DFT results

compound & case & functional & remark & result \\
\hline
Te substituting for Ge at the NiGe(001)/Ge(001) interface & 1.03×10¹⁴ per cm² & r²SCAN & the contact is strongly strained; the reference site may not be converged; an idealized interface; this method failed its lab check & segregation energy from bulk Ge -2.45 eV; interfacial segregation energy relative to bulk NiGe -1.31 eV; E(impurity in NiGe) − E(impurity in Ge) -1.14 eV \\
Ge→Ga substitution at the PtGe$_{2}$(100)/Ge(001) junction interface & 1.55×10¹⁴ per cm² & HSE06 & the contact is strongly strained; an idealized interface; the same calculation in r2SCAN failed its lab check & segregation energy from bulk Ge -0.78 eV; interfacial segregation energy relative to bulk PtGe$_{2}$ -0.19 eV; E(impurity in PtGe$_{2}$) − E(impurity in Ge) -0.59 eV \\
platinum substitution for cobalt at the CoSi$_{2}$(110)/Si(110) interface & 1.59×10¹⁴ per cm² & r²SCAN & the contact is strongly strained; an idealized interface; this method failed its lab check & interfacial segregation energy relative to bulk CoSi$_{2}$ -0.14 eV \\
H_i at the TiN(001)/Si(001) interface & 1.35×10¹⁴ per cm² & r²SCAN & the contact is strongly strained; an idealized interface; this method failed its lab check & segregation energy from bulk Si -1.87 eV; interfacial segregation energy relative to bulk TiN -2.47 eV; E(impurity in TiN) − E(impurity in Si) 0.60 eV \\
Zn substituting for Ge or Si at the Si$_{0.75}$Ge$_{0.25}$/Si(001) heterointerface & 0.84×10¹⁴ per cm² & r²SCAN & the alloy is an ordered stand-in & segregation energy from bulk Si -0.25 eV; interfacial segregation energy relative to bulk Si$_{0.75}$Ge$_{0.25}$ 0.05 eV \\
Ge→Sn substitution at the TiGe$_{2}$(010)/Ge(001) junction interface & 1.24×10¹⁴ per cm² & r²SCAN & the contact is strongly strained; an idealized interface; this method failed its lab check & segregation energy from bulk Ge -0.35 eV; interfacial segregation energy relative to bulk TiGe$_{2}$ -0.40 eV; E(impurity in TiGe$_{2}$) − E(impurity in Ge) 0.04 eV \\
Pb substituting for Ge or Si at the Si$_{0.5}$Ge$_{0.5}$/Si(110) heterointerface & 0.6×10¹⁴ per cm² & r²SCAN & the alloy is an ordered stand-in & segregation energy from bulk Si -0.01 eV; interfacial segregation energy relative to bulk Si$_{0.5}$Ge$_{0.5}$ -0.02 eV; change in the band discontinuities (Si$_{0.5}$Ge$_{0.5}$ minus silicon) 0.00 eV \\
MoSi$_{2}$(110)/Si(111) junction with Pt replacing Mo at the interface & 0.49×10¹⁴ per cm² & r²SCAN & another sort of site lies lower; a nearly equal site gives another shift; the contact is strongly strained; an idealized interface; this method failed its lab check & interfacial segregation energy relative to bulk MoSi$_{2}$ -1.45 eV \\
N in place of As or P at the interface of In0.5Ga0.5P on GaAs(001) & 1.56×10¹⁴ per cm² & r²SCAN & - & interfacial segregation energy relative to bulk GaAs -0.25 eV; interfacial segregation energy relative to bulk In$_{0.5}$Ga$_{0.5}$P -0.01 eV; dopant energy in bulk In$_{0.5}$Ga$_{0.5}$P relative to bulk GaAs -0.25 eV; shift of the VBO and CBO (In$_{0.5}$Ga$_{0.5}$P − GaAs) 0.01 eV \\
P in place of Si at the interface of NiSi2(001) on Si(001) & 1.69×10¹⁴ per cm² & r²SCAN & an idealized interface; this method failed its lab check & segregation energy from bulk Si -0.30 eV; interfacial segregation energy relative to bulk NiSi$_{2}$ -0.66 eV; E(impurity in NiSi$_{2}$) − E(impurity in Si) 0.36 eV \\
interstitial Br at the Si$_{0.5}$Ge$_{0.5}$/Ge(001) interface & 1.55×10¹⁴ per cm² & r²SCAN & the alloy is an ordered stand-in & segregation energy from bulk Ge -0.09 eV; interfacial segregation energy relative to bulk Si$_{0.5}$Ge$_{0.5}$ -0.06 eV; E(impurity in Si$_{0.5}$Ge$_{0.5}$) − E(impurity in Ge) -0.02 eV \\
Zn substituting for Ga at the As-terminated ErAs(001)/GaAs(001) interface & 1.56×10¹⁴ per cm² & r²SCAN & an idealized interface; this method failed its lab check on Si and Ge & interfacial segregation energy relative to bulk GaAs -0.06 eV \\
P in place of Si at the interface of SiO2 on Si(001), abrupt model & 1.69×10¹⁴ per cm² & HSE06 & an idealized interface; this method failed its lab check & segregation energy from bulk Si -0.19 eV \\
Si→Ga substitution at the NiSi(100)/Si(111) junction interface & 1.3×10¹⁴ per cm² & r²SCAN & the contact is strongly strained; the reference site may not be converged; an idealized interface; this method failed its lab check & segregation energy from bulk Si -0.95 eV; interfacial segregation energy relative to bulk NiSi -0.40 eV; E(impurity in NiSi) − E(impurity in Si) -0.56 eV \\
B in place of Ge at the interface of TiGe2(010) on Ge(001) & 1.24×10¹⁴ per cm² & r²SCAN & another sort of site lies lower; the contact is strongly strained; an idealized interface; this method failed its lab check & segregation energy from bulk Ge -0.65 eV; interfacial segregation energy relative to bulk TiGe$_{2}$ -1.62 eV; E(impurity in TiGe$_{2}$) − E(impurity in Ge) 0.97 eV \\
Ge→Al substitution at the NiGe(010)/Ge(001) junction interface & 1.55×10¹⁴ per cm² & r²SCAN & a lone dopant may differ; an idealized interface; this method failed its lab check & segregation energy from bulk Ge -1.04 eV; interfacial segregation energy relative to bulk NiGe -0.17 eV; E(impurity in NiGe) − E(impurity in Ge) -0.87 eV \\
titanium substitution for platinum at the PtSi(001)/Si(001) interface & 0.84×10¹⁴ per cm² & r²SCAN & an idealized interface; this method failed its lab check & interfacial segregation energy relative to bulk PtSi -0.90 eV \\
P in place of Ge or Si at the interface of Si0.5Ge0.5 on Si(001) & 0.84×10¹⁴ per cm² & r²SCAN & the alloy is an ordered stand-in & segregation energy from bulk Si 0.00 eV; interfacial segregation energy relative to bulk Si$_{0.5}$Ge$_{0.5}$ -0.09 eV \\
germanium replacing silicon at the interface between type-B NiSi$_{2}$(111) and Si(111) & 0.49×10¹⁴ per cm² & r²SCAN & an idealized interface; this method failed its lab check & segregation energy from bulk Si -0.01 eV; interfacial segregation energy relative to bulk NiSi$_{2}$ -0.48 eV; Δφ$_{Bn}$, doped minus clean interface 0.00 eV \\
Sn in place of Si at the interface of TiSi(111) on Si(001) & 1.12×10¹⁴ per cm² & HSE06 & an idealized interface; the same calculation in r2SCAN failed its lab check & segregation energy from bulk Si -0.54 eV; interfacial segregation energy relative to bulk TiSi -1.84 eV; E(impurity in TiSi) − E(impurity in Si) 1.30 eV; Δφ$_{Bn}$, doped minus clean interface -0.01 eV \\
substitutional Sb on the As or P site at the In$_{0.5}$Ga$_{0.5}$As/InP(001) heterointerface & 1.43×10¹⁴ per cm² & HSE06 & - & interfacial segregation energy relative to bulk InP -0.06 eV; interfacial segregation energy relative to bulk In$_{0.5}$Ga$_{0.5}$As 0.04 eV; dopant energy in bulk In$_{0.5}$Ga$_{0.5}$As relative to bulk InP -0.10 eV; shift of the VBO and CBO (In$_{0.5}$Ga$_{0.5}$As − InP) 0.01 eV \\
H_i at the NiSi(001)/Si(001) interface & 0.56×10¹⁴ per cm² & r²SCAN & the contact is strongly strained; an idealized interface; this method failed its lab check & segregation energy from bulk Si -1.63 eV; interfacial segregation energy relative to bulk NiSi -1.06 eV \\
W_Ni at the NiSi$_{0.5}$Ge$_{0.5}$(10$\bar{1}$)/Si$_{0.5}$Ge$_{0.5}$(111) interface & 1.88×10¹⁴ per cm² & r²SCAN & a nearly equal site gives another shift; an idealized interface; this method failed its lab check & interfacial segregation energy relative to bulk NiSi$_{0.5}$Ge$_{0.5}$ -0.74 eV; Δφ$_{Bn}$, doped minus clean interface 0.05 eV \\
Li as an interstitial at the interface of Si0.5Ge0.5 on Si(001) & 1.69×10¹⁴ per cm² & r²SCAN & the alloy is an ordered stand-in & segregation energy from bulk Si -0.05 eV; interfacial segregation energy relative to bulk Si$_{0.5}$Ge$_{0.5}$ -0.01 eV; E(impurity in Si$_{0.5}$Ge$_{0.5}$) − E(impurity in Si) -0.05 eV \\